Relaxed structures from a DFT study of the gas-phase reaction Mo(cyclo[CH2CHCHCHCHCHCH])(CO)2 + HOSiH2OSiH2OH → MoH(cyclo[CH2CHCHCHCHCHCH])(OSiH2OSiH2OH)(CO)2; second reactant: a molecular model of a pair of neighbouring silanols, surface modeled: silica

They can include metastable forms and fragments. Learned potentials proposed many of the starting structures.

A free molecule (9 C, 14 H, 1 Mo, 5 O and 2 Si atoms, singlet), relaxed in ωB97X-D3(BJ):
31
pbc="F F F"
Mo -0.574 0.248 -0.904
C 0.218 -1.456 0.515
H 1.243 -1.59 0.866
C -0.569 -0.546 1.306
H -0.03 -0.114 2.154
C -1.846 -0.02 1.063
H -2.144 0.815 1.705
C -2.611 -0.312 -0.086
H -3.489 0.318 -0.247
C -2.619 -1.691 -0.723
H -3.419 -1.728 -1.474
H -2.809 -2.491 0.013
C -1.283 -1.862 -1.423
H -1.298 -2.229 -2.452
C -0.085 -2.064 -0.713
H 0.758 -2.545 -1.218
C 0.421 0.336 -2.682
O 0.951 0.389 -3.686
C -1.226 2.152 -1.146
O -1.609 3.213 -1.304
H -1.704 0.346 -2.171
O 1.17 1.237 -0.271
Si 1.378 2.248 0.965
H 2.038 3.506 0.531
H 0.087 2.578 1.637
O 2.34 1.54 2.105
Si 3.297 0.214 1.993
H 4.657 0.516 2.495
H 2.688 -0.855 2.836
O 3.384 -0.286 0.431
H 2.686 0.133 -0.114
